First-principles data

hexagonal LiY2C3O9F [P-6m2] | RS-DDH | calculated band gap 7.62 eV
B2 TiRu | HSE06 | calculated band gap 0.00 eV; vs experimental value: band gap = 0 eV (B2, a metal, no gap)
ZrSi2CGe2 [Imm2] | BEEF-vdW | calculated band gap 0.00 eV
double perovskite Ba2LuBiO6 | BLYP+D3 | calculated band gap 0.90 eV
tetragonal ordered In0.25Ga0.5Al0.25Sb [I-4] | r2SCAN0 | calculated band gap 1.72 eV
Ti2Si3C5 [R3m] | MS2 | calculated band gap 1.19 eV
tetragonal K2LiScI2Br4 [I4/m], +1.5% (110) biaxial strain, out-of-plane dimension fixed | HSE06 | calculated band gap 4.13 eV
Ga2Se3 [I41md], -1.2% biaxial strain in the (001) plane | GW (G0W0@r2SCAN) | calculated band gap 3.21 eV; vs experimental value: unstrained Ga2Se3 (phase not stated): band gap = 2.0 eV
D022 Pd3In, P = 2.5 GPa | AM05 | calculated band gap 0.00 eV
zinc blende BP | r2SCANh | calculated band gap 1.96 eV; vs experimental value: band gap = 2.0 eV (adamantine, 300 K)
cubic SnO2 [Pa-3] | PBEsol+D3 | calculated band gap 0.50 eV; vs experimental value: SnO2 (phase not stated): band gap = 3.6 eV (bulk, approximate)
monoclinic Sr2SiSe5 [Cm] | HISS | calculated band gap 2.17 eV